Simulation summary

compound, symmetry, functional, result
Bi2InLa6Te3, C2/m, r2SCAN+rVV10, mean Bader basin volume (La) 25.3 Å³; mean Bader basin volume (In) 44.5 Å³; mean Bader basin volume (Bi) 45.9 Å³; mean Bader basin volume (Te) 44.2 Å³
Rb2TlNiF6, R-3, r2SCAN+U, mean Bader basin volume (Rb) 25.2 Å³; mean Bader basin volume (Tl) 20.0 Å³; mean Bader basin volume (Ni) 8.9 Å³; mean Bader basin volume (F) 14.9 Å³
TlHf2C, P6_3/mmc, r2SCAN, mean Bader basin volume (Hf) 14.1 Å³; mean Bader basin volume (Tl) 28.5 Å³; mean Bader basin volume (C) 14.4 Å³
Ga4Rh4Sr3, I-43m, r2SCAN, mean Bader basin volume (Sr) 19.4 Å³; mean Bader basin volume (Rh) 22.8 Å³; mean Bader basin volume (Ga) 20.6 Å³
In2Ni2Ca, C2/m, r2SCAN, mean Bader basin volume (Ca) 14.7 Å³; mean Bader basin volume (Ni) 17.7 Å³; mean Bader basin volume (In) 25.1 Å³
Nb4FeS8, P6_3/mmc, r2SCAN, mean Bader basin volume (Fe) 10.1 Å³; mean Bader basin volume (Nb) 13.0 Å³; mean Bader basin volume (S) 21.7 Å³
GaMg5Ca6, Immm, r2SCAN, mean Bader basin volume (Ca) 17.7 Å³; mean Bader basin volume (Mg) 41.0 Å³; mean Bader basin volume (Ga) 47.5 Å³
VTl3O4, Imm2, r2SCAN, mean Bader basin volume (Tl) 29.1 Å³; mean Bader basin volume (V) 7.6 Å³; mean Bader basin volume (O) 15.6 Å³
NbAg3Br2Cl6, C2/m, r2SCAN+rVV10, mean Bader basin volume (Ag) 20.4 Å³; mean Bader basin volume (Nb) 11.0 Å³; mean Bader basin volume (Br) 34.0 Å³; mean Bader basin volume (Cl) 26.8 Å³
Ti3B4, Immm, r2SCAN, mean Bader basin volume (Ti) 9.3 Å³; mean Bader basin volume (B) 10.0 Å³
C9H9ClO3, P21, r2SCAN+rVV10, mean Bader basin volume (C) 9.2 Å³; mean Bader basin volume (H) 5.8 Å³; mean Bader basin volume (O) 16.1 Å³; mean Bader basin volume (Cl) 31.0 Å³
PdCa2O3, Immm, r2SCAN, mean Bader basin volume (Ca) 11.7 Å³; mean Bader basin volume (Pd) 15.3 Å³; mean Bader basin volume (O) 13.3 Å³
ZnIrNi2, Cmmm, r2SCAN, mean Bader basin volume (Ni) 10.7 Å³; mean Bader basin volume (Ir) 16.3 Å³; mean Bader basin volume (Zn) 10.6 Å³
GaFe10B3, Fm-3m, r2SCAN, mean Bader basin volume (Fe) 11.0 Å³; mean Bader basin volume (Ga) 13.8 Å³; mean Bader basin volume (B) 8.8 Å³
MoZr, P4/nmm, r2SCAN, mean Bader basin volume (Zr) 18.2 Å³; mean Bader basin volume (Mo) 19.6 Å³
Na3PrB2O6, P2_1/c, r2SCAN, mean Bader basin volume (Na) 8.7 Å³; mean Bader basin volume (Pr) 16.6 Å³; mean Bader basin volume (B) 1.8 Å³; mean Bader basin volume (O) 17.1 Å³
C14H22N8O12, P-1, r2SCAN+rVV10, mean Bader basin volume (C) 9.3 Å³; mean Bader basin volume (H) 4.3 Å³; mean Bader basin volume (O) 15.1 Å³; mean Bader basin volume (N) 8.5 Å³
Sc5WRu6, Cmmm, r2SCAN, mean Bader basin volume (Sc) 9.8 Å³; mean Bader basin volume (W) 15.4 Å³; mean Bader basin volume (Ru) 21.2 Å³
La4CaAs5, Immm, r2SCAN+rVV10, mean Bader basin volume (Ca) 14.8 Å³; mean Bader basin volume (La) 22.9 Å³; mean Bader basin volume (As) 36.7 Å³
GaPdNi, Pnma, r2SCAN, mean Bader basin volume (Ni) 11.8 Å³; mean Bader basin volume (Pd) 16.0 Å³; mean Bader basin volume (Ga) 11.5 Å³
TiFeMgO4, P4_1, r2SCAN+U, mean Bader basin volume (Mg) 4.5 Å³; mean Bader basin volume (Fe) 9.1 Å³; mean Bader basin volume (Ti) 8.2 Å³; mean Bader basin volume (O) 13.5 Å³
Ba6S5, C2/m, r2SCAN+rVV10, mean Bader basin volume (Ba) 31.3 Å³; mean Bader basin volume (S) 37.3 Å³
Ca2AlSi2, Immm, r2SCAN, mean Bader basin volume (Ca) 14.4 Å³; mean Bader basin volume (Al) 17.4 Å³; mean Bader basin volume (Si) 31.1 Å³
Ni8Mg2YSr, R3m, r2SCAN, mean Bader basin volume (Sr) 15.8 Å³; mean Bader basin volume (Y) 14.3 Å³; mean Bader basin volume (Mg) 6.2 Å³; mean Bader basin volume (Ni) 16.3 Å³